Calculations on a Zn atom (bonded to 4 O; 2.65 Å from the defect) at interstitial H (charge -1; as H on metal; nearest metals Zn at 1.7 Å, Zn at 1.7 Å, Zn at 2.7 Å, In at 2.9 Å and Zn at 3.0 Å) in non-crystalline In–Ga–Zn oxide with [In]:[Ga]:[Zn] = 1:1:2 with LAK on r2SCAN geometries (remark: such values missed their lab check; a learned potential made the glass; usually not the lowest form at this charge) yield a ⁶⁷Zn NMR quadrupolar coupling parameter C_Q of 24.9 MHz. With LAK on r2SCAN geometries, we obtain for a Zn atom (bonded to 4 O; 3.97 Å from the defect) at interstitial H (charge -1; as a hydroxyl; nearest metals Zn at 2.5 Å, Ga at 2.8 Å, In at 2.9 Å, Zn at 3.0 Å and Ga at 3.1 Å) in a-InGaZnO4 (cooling rate 270 K/ps) (remark: such values missed their lab check; a learned potential made the glass; metals trap two of the electrons, and in HSE06 such forms are almost never as stable as charge +1; includes a lasting rearrangement of the glass) a ⁶⁷Zn NMR quadrupolar coupling parameter C_Q of 20.8 MHz. With LAK on r2SCAN geometries, we obtain for a Zn atom (bonded to 4 O at 1.90 to 2.12 Å) in amorphous In-Zn oxide (In:Zn = 1:3) (defect-free, quenched sample 4) (remark: such values missed their lab check; a learned potential made the glass) a ⁶⁷Zn NMR quadrupolar coupling parameter C_Q of 24.4 MHz. Calculations on a Zn atom (neighbours O at 1.96, 1.97, 2.03, 2.09 and 2.35 Å; nearest metal Zn at 2.95 Å; 2.41 Å from the defect) at interstitial H (charge +1; as a hydroxyl; nearest metals Zn at 2.2 Å, Zn at 2.4 Å, Zn at 2.5 Å, In at 2.6 Å and In at 2.7 Å) in amorphous In-Zn oxide (In:Zn = 1:1) with LAK on r2SCAN geometries (remark: such values missed their lab check; a learned potential made the glass; includes a lasting rearrangement of the glass) yield a ⁶⁷Zn NMR quadrupolar coupling parameter C_Q of 25.4 MHz and an asymmetry ηQ of the quadrupole coupling tensor of 0.36.